First-principles data

crystal; symmetry; functional; volume [A^3/atom]
CsLiZn3O4; Cm; DFT (r2SCAN); 13
V3Se2; I4/mmm; r2SCAN+rVV10; 17